First-principles data

BaFeO9Sn2Sr2 (P-3m1) by MS-PBEl (remark: doubtful: it includes the strain energy of another functional's geometry) => energy of mixing from Sr3FeSn2O9 and Ba3FeSn2O9 in the P-3m1 structure 8.713 meV/atom
Ba2FeO9Sn2Sr (P3m1) by PBEsol (remark: doubtful: the cell and its end members may not have kept one structure) => energy of mixing from Sr3FeSn2O9 and Ba3FeSn2O9 in the P-3m1 structure 1.201 meV/atom